Simulation summary

DFT-r2SCAN run on C15 CeOs2(311) surface finished: surface energy = 2.11 J/m2
DFT-r2SCAN run on chalcopyrite CuGaTe2(101) surface finished: surface energy = 0.43 J/m2
DFT-r2SCAN run on Ruddlesden-Popper Sr2TiO4(110) surface (I4/mmm) finished: surface energy = 1.00 J/m2
DFT-r2SCAN run on VCr3 (Fm-3m), (110) surface finished: surface energy = 2.62 J/m2